Q: What does DFT-r2SCAN give for a (10-14)-oriented surface of AcRaS2 in R-3m?
A: The surface energy is 0.50 J/m2.

Task: estimate the DFT-r2SCAN result for a (01-12)-oriented surface of AgSr3AsO6 in R-3c (remark: may be polar).
Answer: surface energy 1.07 J/m2

Task: estimate the DFT-r2SCAN result for a (111)-oriented surface of GaTlLiKF6 in F-43m.
Answer: surface energy 0.33 J/m2

Q: What does r2SCAN+rVV10 give for a (101)-oriented surface of RuO2 (ruthenium oxide) in Pnma?
A: The surface energy is 1.19 J/m2.

Task: estimate the DFT-r2SCAN result for a (001)-oriented surface of Cu2Li4SbAsS8 in P-4.
Answer: surface energy 0.53 J/m2

Task: estimate the DFT-r2SCAN result for a (100)-oriented surface of Zr8N7 in Fm-3m.
Answer: surface energy 1.58 J/m2

Q: What does DFT-r2SCAN give for a (001)-oriented surface of Mo3SiB2 in I-4m2?
A: The surface energy is 2.24 J/m2.

Q: What does r2SCAN+rVV10 give for a (100)-oriented surface of Ir2As in Fm-3m?
A: The surface energy is 1.71 J/m2.

Q: What does DFT-r2SCAN give for a (211)-oriented surface of Co4Cu3CaO12 in Im-3?
A: The surface energy is 1.47 J/m2.

Task: estimate the DFT-r2SCAN result for the (110) surface of Zn4PSeSCl in I-4.
Answer: surface energy 0.67 J/m2

Q: What does DFT-r2SCAN give for a (110)-oriented surface of Ir7Ti4Ge6 in Im-3m?
A: The surface energy is 1.93 J/m2.

Q: What does DFT-r2SCAN give for the (001) surface of Er4Mg7Ge6 in C2/m?
A: The surface energy is 1.04 J/m2.